First-principles data

Formula  Symmetry  Theory  Remark  Formation energy referenced to the Pnma phases of TiIrGe and TiCoGe [meV/atom]
Co3 Ge4 Ir1 Ti4  Pm, no. 6  MS0  doubtful: it includes the strain energy of another functional's geometry  4.017
Co1 Ge2 Ir1 Ti2  Pmc2₁, no. 26  MS0  doubtful: it includes the strain energy of another functional's geometry  0.005